| crystal | symmetry | theory | remark | formation energy [eV per atom] |
|---|---|---|---|---|
| Zr₄NiZn₃ | #123 | PBEsol | - | -0.30 |
| CuFeSb | #160 | HSE06 | doubtful: it includes the strain energy of another functional's geometry | 0.01 |
| TaW₄Ir₅ | #123 | HSE06 | doubtful: it includes the strain energy of another functional's geometry | -0.41 |
| Tl₂TeCl₂Br₄ | #12 | WC | doubtful: it includes the strain energy of another functional's geometry | -0.73 |